First-principles data

forward step Co(CH3C(O)CHC(CH2)O)* → Co* + CH3C(O)CHC(CH2)O* on the mixed Co/Si-terminated CoSi(100) surface by rev-vdW-DF2 (remark: DFT didn't follow the whole path) => r(Co···O) of the scissile bond in the transition structure 2.04 angstrom, ν_imag of the transition state (magnitude, slab frozen) 99 cm⁻¹, net adsorbate charge at the transition state from Bader analysis -0.92 e, change in forward activation energy on including zero-point energy -0.05 eV